[DFT-r2SCAN] HfV6Sn6 (P6/mmm): site moments (Hf) = -0.06 μB
[DFT-r2SCAN] HfTaFeCo (F-43m, No. 216): site moments (Hf) = -0.18 μB, site moments (Ta) = -0.22 μB, site moments (Fe) = 1.45 μB, site moments (Co) = 1.43 μB
[DFT-r2SCAN] ScCoNi2Ga4 (R-3m, No. 166): site moments (Co) = 1.18 μB, site moments (Ni) = 0.16 μB
[r²SCAN+U] NaYPuBr6 (P-31c): site moments (Y) = 0.04 μB, site moments (Pu) = 5.53 μB